Simulation summary

Compound & Space group & Method & Energy of formation [eV/atom] \\
\hline
Ga7AlAs2Sb6 & Pm & PET-OMAD-S+D3(BJ) (machine-learned potential) & -0.10 \\
Pb4Sn2S3Se3 & Cm & DFT (r2SCAN) & -0.59 \\